Calculated properties

compound & space group & system & method & remark & result \\
\hline
bare InP(110) & - & band of the In-O stretch of O bonded to In and Mo (one mode per cell) at the reacting site after the step MoO2Cl2 → MoO2Cl* + Cl*, simulation cell of 1.5 nm² & rev-vdW-DF2 & the product may have lower forms & mean length of the bonds involved in the stretch 2.445 Å \\
hydroxylated α-cristobalite SiO$_2$(101) (single silanols, 4.9 OH/nm²) & - & band of the symmetric C-H stretch of CH3 bonded to Si (3 modes per cell) at the reacting site before the step O-SiMe3* + [AlMe2(OiPr)]2 → O-Al2Me3(OiPr)2* + SiMe4 (earlier: SiMe3(NMe2) binds at O-H and loses NMe2 as HNMe2), simulation cell of 1.6 nm² & DFT-PBEsol & such values missed their lab check in r2SCAN+rVV10 & harmonic freq. (intensity-weighted avg.) 2945 cm^-1 \\
short-circuited Mo(110)/Pca2_1-Hf$_{0.5}$Zr$_{0.5}$O$_2$(001)/Mo(110) heterostructure & - & 8 cation planes thick, ordered alloy, bcc Mo strained to fit the film, abrupt single-domain model, polarization counted from cubic fluorite, with Zr in place of all the outermost cations at its top interface, polarized toward the top interface, planes counted from the interface that the polarization points away from & r²SCAN+rVV10 & not checked against measurements & layer-resolved density of states at E$_F$ for cation layer 1 0.078 per eV per cation; layer-resolved density of states at E$_F$ for cation layer 2 0.0041 per eV per cation; layer-resolved density of states at E$_F$ for cation layer 3 0.00021 per eV per cation; layer-resolved density of states at E$_F$ for cation layer 4 1.8e-05 per eV per cation; layer-resolved density of states at E$_F$ for cation layer 5 4e-05 per eV per cation; layer-resolved density of states at E$_F$ for cation layer 6 0.00054 per eV per cation \\
coherently strained Al$_{0.25}$Ga$_{0.75}$N on GaN(0001) & - & Ga atom (bonded to 4 N at 1.89 to 2.33 Å and 1 H at 1.94 Å; bonded to the added H; 4.3 Å into the Al0.25Ga0.75N from the interface at the N face (000-1) of GaN) at interstitial H (charge +1; 2.3 Å into the Al0.25Ga0.75N from the interface at the N face (000-1) of GaN) in a stack & r²SCAN ΔSCF on HSE06 geometries & atoms' shifts narrowly missed their lab check; one small model of the interface; the alloy is an ordered stand-in; includes this model's interface dipole & E$_B$(Ga 2p) − ⟨E$_B$⟩(Ga 2p inside defect-free GaN) 1.16 eV \\
unsupported 6-cation-layer ZrO$_2$ (101) slab cleaved from the tetragonal P42/nmc phase & - & indexed on a 3.6 × 3.6 × 5.2 Å cell, with 2 H2O taken up on each face, doped with 1 La for Zr and 1 interstitial H per 45 Å² cell, dopants in the second cation layer & r²SCAN+rVV10 & not checked against measurements & dopant-induced mean bond-vector change of cation layer 1 (layers counted from the face near the dopants) 0.50 Å; dopant-induced mean bond-vector change of cation layer 2 (layers counted from the face near the dopants) 0.32 Å; dopant-induced mean bond-vector change of cation layer 3 (layers counted from the face near the dopants) 0.11 Å; dopant-induced mean bond-vector change of cation layer 4 (layers counted from the face near the dopants) 0.02 Å; dopant-induced mean bond-vector change of cation layer 5 (layers counted from the face near the dopants) 0.01 Å; dopant-induced mean bond-vector change of cation layer 6 (layers counted from the face near the dopants) 0.01 Å \\
fluorine incorporated in place of oxygen in an amorphous In-Zn-O network (In-to-Zn ratio of 1 to 2) & - & at the oxygen site bound to zinc at 1.96 and 2.03 Å and to indium at 2.06 and 2.46 Å prior to defect formation & HISS & a learned potential made the glass; not checked against measurements; one site in one model & Fermi level, counted upwards from the conduction band minimum, at which the ion takes two electrons and parts into a neutral O vacancy and a distant ion (charge +1) 0.50 eV \\
reaction 3 Ni(s) + SiH(CH3)3(g) → Ni3Si(s) + 1/2 C(s) + 5/2 CH4(g) & - & - & optB88-vdW//rev-vdW-DF2 & not checked against measurements & reaction energy without zero-point or thermal corrections -1.93 eV; thermodynamic driving force as ΔG of reaction at 200 °C, each gas at 1 bar -2.68 eV; thermodynamic driving force as ΔG of reaction at 300 °C, each gas at 1 bar -2.83 eV; thermodynamic driving force as ΔG of reaction at 400 °C, each gas at 1 bar -2.99 eV \\
ZrC & Fm-3m & in shear on (111) along [11-2], other stresses relaxed & DFT-PBEsol & past the first instability in r2SCAN & shear force per unit deformed area at 17.5% shear strain 30.7 GPa; shear force per unit deformed area at 21% shear strain 35.8 GPa; shear force per unit deformed area at 24.5% shear strain 40.0 GPa; shear force per unit deformed area at 28% shear strain 43.7 GPa; shear force per unit deformed area at 31.5% shear strain 46.6 GPa; shear force per unit deformed area at 35% shear strain 48.8 GPa \\
Si(111):H (1 H per top Si) + 2.6 HCl/nm² & - & recoil ejection of Si from the surface, kick along the outward normal to the Si atom and not to its ligands, which has 1 Si-Si and 3 Si-Cl bonds to the surface or its ligands and lies 0.82 Å below the highest atom, 1.15 nm² cell at 0 K, one trajectory after a recoil of 4.707 eV, the departing fragment being the kicked atoms with any ligands that hung on them, less any that have broken away & r²SCAN molecular dynamics & - & fragment rise at 49.21 fs 0.51 Å \\
As vacancy in the interfacial region of pseudomorphic Al$_{0.25}$Ga$_{0.75}$As on GaAs(001) & - & in GaAs, 9.2 Å from interface 1, bonded to 4 Ga atoms & HISS & one site in one model; the defect moves or rebonds away from this site; not converged with the cell's size; the same calculation in HSE06 missed its lab check & spacing of the (q/q−1) and (q+1/q) charge transition levels, U_eff = ε(q/q−1) − ε(q+1/q), at q = -1 0.35 eV; spacing of the (q/q−1) and (q+1/q) charge transition levels, U_eff = ε(q/q−1) − ε(q+1/q), at q = -2 -0.45 eV \\
the reaction Mo((CH3)3CN)2(N(CH3)2)2(g) + 3 SiH2I2(g) → MoSi2(s) + 2 (CH3)3CNH2(g) + 2 CH3NCH2(g) + SiI2(g) + 4 HI(g) & - & - & r²SCAN+rVV10//rev-vdW-DF2 & this method missed its lab check, putting depositions too far uphill & reaction energy without zero-point or thermal corrections 3.40 eV; thermodynamic driving force as ΔG of reaction at 200 °C, each gas at 1 bar -0.05 eV; thermodynamic driving force as ΔG of reaction at 300 °C, each gas at 1 bar -0.73 eV; thermodynamic driving force as ΔG of reaction at 400 °C, each gas at 1 bar -1.40 eV \\
bare α-Al$_2$O$_3$ (0001) substrate & - & surface Al atom (bonded to 3 O, and to C and Co of the adsorbate; 0.5 Å above the adsorbate-free surface's top heavy atom) beside intact adsorbed dicobalt hexacarbonyl tert-butylacetylene, at a coverage of 0.73/nm² & PBEsol ΔSCF on r²SCAN+rVV10 geometries & its lab check passed, but had no case like this; a bond of the surface opens & aluminum 2p3/2 core-electron binding energy shift (ΔCEBE) from the same level in the substrate 0.60 eV \\
wurtzite-type Zn$_{0.67}$Mg$_{0.33}$O(0001) capacitor with Al-terminated RhAl(001) electrodes at zero bias & - & film of 8 cation planes, ordered alloy, rarer cation arranged in zigzag chains, RhAl in the CsCl structure strained in-plane to the film, one polarization domain & LDA on r²SCAN+rVV10 geometries & the same calculation in r2SCAN+rVV10 missed its lab check; the electrode is strained by up to 5.8%; an interface reacted; a band edge is near the Fermi level in r2SCAN+rVV10, so carriers may spill into the film; includes any change in the interface's bonding & electron barrier change ΔΦ$_n$ upon polarization switching (away from the electrode minus toward it) -0.52 eV \\
gaseous Mo(MeCp)(NO) & - & name: (methylcyclopentadienyl)(nitrosyl)molybdenum & binary-encounter-Bethe (BEB) theory on G0W0 levels//ωB97X-D3(BJ) & not checked against measurements; a ground state's spin is unsure & k$_{ion}$ (Maxwellian electrons, k$_{BT}$ = 2 eV) 1.9e-15 m³/s; k$_{ion}$ (Maxwellian electrons, k$_{BT}$ = 3 eV) 1e-14 m³/s; k$_{ion}$ (Maxwellian electrons, k$_{BT}$ = 5 eV) 4.7e-14 m³/s; k$_{ion}$ (Maxwellian electrons, k$_{BT}$ = 10 eV) 2e-13 m³/s \\
bare TiN(100) & - & surface Ti atom (bonded to 5 N and H, and to Si of the adsorbate; 0.1 Å below the adsorbate-free surface's top heavy atom) beside the adsorbed product of the step SiH3(NiPr2) → SiH3* + NiPr2*, coverage 0.86 per nm² & r²SCAN ΔSCF on r²SCAN+rVV10 geometries & its lab check passed, but had no case like this; the product may have lower forms & titanium 2p3/2 core-electron binding energy shift (ΔCEBE) from the same level in the substrate 0.13 eV; Ti 2p3/2 BE shift from the substrate line (initial-state part only) 0.22 eV; final-state contribution to the Ti 2p3/2 core-level shift relative to the substrate peak -0.09 eV \\
WO$_2$_ad on the Si termination of tetragonal WSi$_2$(112) already bearing O adatoms at an areal density of 12.1 nm⁻² & - & A = 1.24 nm² & r²SCAN+rVV10//rev-vdW-DF2 & the same calculation in rev-vdW-DF2 missed its lab check on clean surfaces; the surface itself rearranges; the layer rearranges into a higher form than its reference, and a lower one may exist; an adsorbed state may be short-lived; may include a further rebuilding of the surface; the clean surface was searched harder than the layer & shift in adsorption energy vs. the clean surface (positive if weaker) 0.73 eV \\